Simulation summary

According to HSE06 ΔSCF, an Al atom (bonded to 5 O at 1.77 to 1.93 Å; 1.4 Å into the amorphous Al2O3 from the interface) in a stack of a-Al2O3/a-Si3N4 stack (remark: atoms' shifts narrowly missed their lab check; one small model of the interface; the frozen core made Al's shifts 12% off in test molecules) has an Al 2p BE shift (reference: mean peak position inside the amorphous Al2O3 film) of -0.69 eV. According to a mean-field microkinetic model on r2SCAN+rVV10//rev-vdW-DF2 (worse than guessing on published processes), thermal Rh ALD (precursor: Rh(C2H4)2(acac), reactant: O3, substrate: Rh(211)) (doses: 10 Pa for 2 s then 100 Pa for 10 s, with 5 s purges, acac: acetylacetonate) (remark: this model missed its lab check; every site acts as a step edge in the model; the model has no sink for the precursor's carbon, so any that stays limits growth; no sign that the precursor is stable; saturation is unsure, as dense layers rebuild the surface; the slab's lower magnetic state isn't used) has a highest temperature of the ALD window, scanned from 50 to 400 °C of 400 °C. At the harmonic transition-state theory on optB88-vdW//rev-vdW-DF2 level, the reaction Si3H8* → SiH3SiHSiH3* + H* on Si-terminated C49-TiSi2(021) (axes a < c < b) (remark: the same calculation in rev-vdW-DF2 missed its lab check on barriers; further bonds break past the saddle) shows a base-10 logarithm of the per-site reverse rate constant in s⁻¹ at 300 °C and unit coverages of 4.8 and a base-10 logarithm of the reactive sticking coefficient at 300 °C of 0.0. According to rev-vdW-DF2//r2SCAN+rVV10, the etch step (*O)2Si(OH)2 + HF(g) + NH3(g) → (*O)SiF(OH)2 + *OH + NH3(g) (HF breaking the Si-O back bond, with NH3 as the proton's relay) on α-quartz SiO2(0001) with 9.7 geminal silanols per nm² (1.44 nm² cell) (remark: r2SCAN+rVV10 missed its lab check on barriers; a lower path may exist) has a barrier height measured from the adsorbed state of 1.41 eV, an E_TS − E_separated reactants of 0.21 eV and a reverse barrier height referenced to an intermediate of 0.67 eV. According to r²SCAN, Ag at the Σ13 (431)[-111] symmetric tilt grain boundary in bcc Mo (preferred segregation site, areal solute density 1/1.01 nm⁻²) has a smallest Ag-Mo spacing around the Ag solute of 2.74 Å, a Bader charge of the Ag solute of -0.46 e and a Voronoi cell volume of the Ag solute of 18.6 Å^3. At the ωB97X-D3(BJ) level, the TS of the silylation NbCl5(g) + SiH4(g) → Nb(SiH3)Cl4(g) + HCl(g) (singlet-state reaction) shows an imag. freq. (abs. value) of 270 1/cm, an internuclear distance R(Nb–H) of the additional bond between the two reactant fragments of 2.16 Å, a Nb-H Mayer bond order (extra bond between the reactants) of 0.13 and a net Hirshfeld charge on the first reactant moiety of -0.04 e. At the r²SCAN level, wurtzite GaN alloyed with Mg and Hf at 8.33% and 8.33% of the cation sites, respectively ((0001)-oriented film at 0% biaxial strain, single Ga40Mg4Hf4N48 special quasirandom structure, monodomain) (remark: the same calculation in r2SCAN+rVV10 missed its lab check) shows a d33,f (clamped film, out-of-plane) of 3.66 pm/V. At the HSE06 on r2SCAN geometries level, an O atom (bonded to 3 Ga; to 2 Ga and 1 Zn without the defect; 1.89 Å from the defect) at an O vacancy (charge +2; the missing O was bonded to 1 In and 2 Ga; nearest metals Ga at 1.9 Å, Ga at 2.0 Å, In at 2.6 Å, In at 3.0 Å and Zn at 3.5 Å) in amorphous InGaZnO4 with a low mass density of 5.24 g cm⁻³ (remark: such values missed their lab check; a learned potential made the glass) shows a ¹⁷O quadrupole coupling constant (C_Q) of 5.69 MHz. According to PBE0-D3(BJ), the gas-phase reaction BMe2(SiCl3) → BMe2 + SiCl3 has a B-Si internuclear distance to the outgoing ligand in the undissociated reactant of 2.021 Å, a total Mayer-Wiberg bond order to the leaving ligand of 0.88, a relaxed force constant of the breaking bond of 200 N/m, a sum of Bader atomic charges over the leaving ligand in the reactant of 0.35 e and an electronic dissociation energy to unrelaxed fragments of 372 kJ/mol. At the r2SCAN+rVV10 on rev-vdW-DF2 geometries level, an ordered monolayer of the alcohol C8H18O (R-OH → RO* + ½ H2, R = octyl) on bare Cu(111) surface (1-molecule cell, 4.55 molecules/nm²) (remark: this kind of calculation missed its lab check; such changes were mostly too negative) shows a WF shift vs. uncoated substrate of -1.67 eV. According to CCSD(T)//ωB97X-D3(BJ), the gas-phase dissociative electron attachment e⁻ + GeCl → Ge + Cl⁻ (remark: not checked against measurements; an atom's spin-orbit lowering may be too small) has a thermodynamic threshold energy at 0 K of 0.45 eV. According to r²SCAN, a H interstitial defect complexed with C at the O position in monoclinic zirconia (ground-state configuration in each charge state) (remark: not checked against measurements) has a relaxation volume in charge state +1 with the Fermi level at the valence band maximum of 2.2 Å^3, a relaxation volume at charge +1, Fermi level at the bottom of the conduction band of 2.3 Å^3, a rate of change of the formation energy with equibiaxial tensile strain in (001), charge +1, Fermi level at the top of the valence band of -101 meV/% and a rate of change of formation energy with axial tensile strain, stress applied along [100] only, charge +1, electron chemical potential at the valence band maximum of -3 meV/%.